Simulation summary

When tetragonal Ba₄Ce₃O₁₀ (space group I4/mmm) is calculated with r²SCAN, the valence-band separation E_v1 − E_v2 is 0.00 eV.
When trigonal BaF₆MgSr (space group P3̄1c) is calculated with r²SCAN, the valence-band separation E_v1 − E_v2 is 0.00 eV.
When tetragonal Br₅Ca₂Cs₃I₂ (space group I4/mmm) is calculated with r2SCAN+rVV10, the valence-band separation E_v1 − E_v2 is 0.00 eV.
We ran r2SCAN+rVV10 on orthorhombic ordered RbNa₀.₅Li₀.₅Se (space group Ibam) and found that its valence-band separation E_v1 − E_v2 is 0.00 eV.
When orthorhombic AsCl₁₃PTa (space group Cmc2₁) is calculated with r2SCAN+rVV10, the valence-band separation E_v1 − E_v2 is 0.00 eV.
We ran r2SCAN+rVV10 on hexagonal PSr (space group P6̄2m) and found that its valence-band separation E_v1 − E_v2 is 0.00 eV.
When tetragonal Ca₂N₂Zn (space group I4/mmm) is calculated with r²SCAN, the valence-band separation E_v1 − E_v2 is 0.00 eV.
When hexagonal InS (space group P6₃/mmc) is calculated with r2SCAN+rVV10, the valence-band separation E_v1 − E_v2 is 1.03 eV.